TiCuAl4 (I-4m2, #119), neutral point defect V_Ti, 24-atom supercell, referenced to the pure elements by PET-OMat-S (machine-learned potential) → E_f 1.6 eV
La2O3 (P6/mmm, #191), neutral point defect V_La, 30-atom supercell at +2% equibiaxial strain parallel to (0001), La-rich growth conditions by PBE+D3(BJ) (remark: doubtful) → E_f 10.4 eV
Ba2HfO4 (I4/mmm), neutral O vacancy (next to 2 Hf), 35-atom cell, from the pure elements by DFT-PBEsol → E_f 6.7 eV
Rh2O3 (R-3c), neutral O interstitial, 40-atom cell, Rh-rich by r²SCAN+rVV10 (remark: doubtful: it includes the strain energy of another functional's geometry) → E_f 4.1 eV
Pb2TeS (R-3m), neutral Te vacancy, 28-atom cell, from the pure elements by DFT-PBEsol → E_f 2.1 eV
ZrNi4Zn (F-43m, #216), neutral point defect V_Ni, 24-atom supercell, referenced to the pure elements by DFT (LDA) (remark: doubtful: it includes the strain energy of another functional's geometry) → E_f 1.8 eV
rutile GeO2, neutral point defect V_O, 24-atom supercell, Ge-rich conditions by PET-OMat-S (machine-learned potential) → E_f 2.0 eV
Zr4CN (Cmmm), neutral C vacancy, 24-atom cell, from the pure elements by PET-MAD-S 1.6 (machine-learned potential) → E_f 2.8 eV